crystal & case & theory & remark & log10 of the uptake rate on oxidised W over that on SiO2 (150 °C) & log10 of the uptake rate on oxidised W over that on SiO2 (250 °C) & log10 of the uptake rate on oxidised W over that on SiO2 (350 °C) \\
\hline
native tungsten oxide, modeled as amorphous WO$_3$ with 4.1 OH groups per nm², relative to amorphous SiO$_2$ with 4.1 OH groups per nm² & initial uptake of methoxo(methyl)bis(methylcyclopentadienyl)hafnium with no inhibitor, precursor at 10 Pa & transition-state theory on r2SCAN+rVV10 (no better than guessing on published processes) & this method missed its lab check on sticking probabilities; first steps on ideal surfaces, not a film's selectivity; one patch of a glass that a learned potential made; the reference surface relaxed to a lower form; the slab has a lower form; this approach missed its lab check on selectivity; uptake on oxidised W may be too high & 0.1 & 0.8 & 1.8 \\